compound; symmetry; case; theory; result
V6WRu; I4/mmm; (114) surface; DFT (r2SCAN); work function 4.8 eV
Co1 Fe7 N2; Fm-3m; -; DFT (r2SCAN); volume 11 Å³ per atom
Cs2 I1 O12 Ta3; P4332; -; DFT (r2SCAN); formation energy -2.4 eV per atom
Ge2 Hf4 N3 (0001) surface; P-3m1; sites: 1; RPA, on RPBE's structures; "adsorption energy of H in the RPA -0.19 eV; adsorption energy of OH in the RPA -0.14 eV; adsorption energy of H less that of OH in the RPA -0.05 eV"
ordered LiCaSb0.5As0.5; Pmc21; -; r2SCAN+rVV10; "density 3.60 g/cm³; energy above competing phases 18 meV/atom; cohesive energy 3.41 eV/atom"
Ir1 P3 Si1; Pc; -; DFT (r2SCAN); formation energy -0.6 eV per atom
Ni9ZnGa2; P4/mmm; (113) surface; RPBE; "adsorption energy of COOH by RPBE -0.68 eV; adsorption energy of HCOO by RPBE -0.94 eV; adsorption energy of COOH less that of HCOO by RPBE 0.26 eV"
Hf7 N9 Nb2; Fm-3m; -; DFT (r2SCAN); formation energy -1.7 eV per atom